Compound  Space group  Method  Log moment slope with log volume  Hydrostatic bulk modulus [GPa]
tetragonal MgVSn$_4$  I4/mcm, #140  r2SCAN meta-GGA  0.57  63.0
trigonal NiMnSbO$_6$  P$\bar{3}$1c, #163  r²SCAN+U  0.38  152
hexagonal MnNiP  P$\bar{6}$2m, #189  r2SCAN meta-GGA  1.08  141
tetragonal TiCrPt$_6$  P4/mmm, #123  r2SCAN meta-GGA  0.61  245
rhombohedral LaFe  R$\bar{3}$m, #166  r²SCAN+rVV10  0.95  24.8
cubic NiRh$_7$  Fm$\bar{3}$m, #225  r2SCAN meta-GGA  2.30  265
orthorhombic Ba$_3$Sb  Pnma, #62  r²SCAN+rVV10  0.28  15.6
monoclinic Bi$_2$CoSnO$_6$  P2$_1$/c, #14  r²SCAN+U  0.02  154